orthorhombic ZnSiO₃ (Pmn2₁) / GGA-PBE / E_form: -2.07 eV per atom; vs observed: ZnSiO3 (phase not stated): formation enthalpy -1232 kJ/mol (298 K)
rhombohedral Ga₃AgSn (R3m) / GGA-PBEsol / E_form: 0.03 eV per atom
cubic AgCuPdGe (F-43m) / GGA-PBEsol / E_form: -0.09 eV per atom
hexagonal Fe₃GeS₄O (P-6m2) / GGA-PBE / E_form: -0.22 eV per atom
monoclinic Si₃Ge₃P₈ (Pm) / MACE-MPA-0 (machine-learned potential) / E_form: 0.09 eV per atom
trigonal Zn₂AsBr (P3m1) / GGA-PBEsol (remark: doubtful: it includes the strain energy of another functional's geometry) / E_form: -0.33 eV per atom
rhombohedral Sn₂PbSi (R3m) / DFT-LDA (remark: doubtful: it includes the strain energy of another functional's geometry) / E_form: 0.23 eV per atom
orthorhombic Ba₂SnS₄ (Ama2) / PET-MAD-S 1.6 (machine-learned potential) / E_form: -1.72 eV per atom